AlB2N3 in Pm, neutral aluminum-site vacancy (site 1 of 2), 48 atoms per supercell | AM05 | net spin moment of the cell: 2.964 μB | largest spin moment on one atom: 0.519 μB
Nb10Si6C in P-31m, neutral niobium-site vacancy (site 3 of 3), pure-element reservoirs, 34-atom supercell | GGA-PBEsol | formation energy: 3.9 eV
α-cristobalite beryllium fluoride (001), t_film = 8.3 Å | GW (G0W0 from r2SCAN) (remark: doubtful) | calculated smallest direct gap: 12.52 eV
Sn2Zn2SrBa in P-3m1, neutral zinc-on-tin antisite, 24 atoms per supercell | MS0 | density of states within about 0.4 eV of the Fermi level: 0.385 states/eV per atom
CuLuO2 in R-3m | MACE-MPA-0 (machine-learned potential) | shear modulus (Hill average): 42.58 GPa | Young's modulus (Hill average): 115.2 GPa | elastic constant C11: 198.0 GPa | elastic constant C12: 71.84 GPa | elastic constant C13: 92.78 GPa | elastic constant C33: 280.9 GPa
Cu2Ga2SeTe3 in C2 | HSE | calculated widest gap near the Fermi level: 1.309 eV | calculated gap between filled and empty levels: 1.309 eV
FeCoPt2 in Pmmm | PET-OMat-S (machine-learned potential) | formation energy: -0.2 eV/atom
ZnMn2C in P63/mmc, neutral zinc-site vacancy, 32 atoms per supercell | GGA-PBEsol | density of states within about 0.4 eV of the Fermi level: 0.757 states/eV per atom | spin polarisation near the Fermi level: 0.53 % | net spin moment of the cell: 30.52 μB | largest spin moment on one atom: 2.002 μB
AlGa2Sb3 in Cm, neutral gallium-site vacancy, pure-element reservoirs, 36-atom supercell | GGA-PBEsol (remark: doubtful) | formation energy: 2.0 eV
ZnCd5S4Se2 in Pmm2 | GGA-PBEsol | mean electron effective mass: 0.09 m_e
ZrCu7Al5 in Cm, Zn substituting for Al (next to 5 Al, 8 Cu and 1 Zr), 1 in 10 | LDA (remark: doubtful: it includes the strain energy of another functional's geometry) | substitution energy: 0.5 eV
ZnNi4Ca2P3 in P-4m2, neutral carbon interstitial, 30 atoms per supercell | EV93 | density of states within about 0.4 eV of the Fermi level: 0.468 states/eV per atom
TiNiSi in P-62m, neutral Si vacancy (next to 6 Ni and 3 Ti), 27-atom cell, from the pure elements | MACE-MPA-0 (machine-learned potential) | formation energy: 2.7 eV
Ta5AlSi2 in Fmmm, Sn substituting for Al, 1 in 4 | MACE-MPA-0 (machine-learned potential) | substitution energy: 0.9 eV
InPd7Ge2 (100) in I4/mmm, t_film = 8.0 Å | mBEEF | work function: 4.6 eV
mitrofanovite Pt3Te4, yttrium substituting for platinum (next to 6 Te), 1 out of 21 | r2SCAN+SOC | density of states within about 0.4 eV of the Fermi level: 0.369 states/eV per atom